| formula | functional | remark | result |
|---|---|---|---|
| Fm-3m VH2 (111) on a R-3c InF3 (01-12) substrate, fit 2 | r²SCAN+rVV10 | this method failed a lab check: work of separation | work of separation 1.09 J/m² |
| Im-3 IrAs3 (100) with a Pm-3m LaPd3 (100) overlayer | r²SCAN+rVV10 with HSE06 band edges | this method failed a lab check: a barrier's change between two metals on one substrate | electron barrier 1.09 eV; hole barrier -0.360 eV |